Within r2SCAN+rVV10 with HSE06 band edges, MoTe2 monolayer/Mo (110) (remark: this method failed a lab check: a barrier's change between two contacts, against spectra) is found to have a φBn of 0.632 eV and a φBp of 0.744 eV. zircon-type NbBO4 (110) covered by tetragonal BaNb7O9 (001) was studied in r2SCAN+rVV10 (remark: this method failed a lab check: work of separation), where its interface separation energy equals 0.99 J/m2.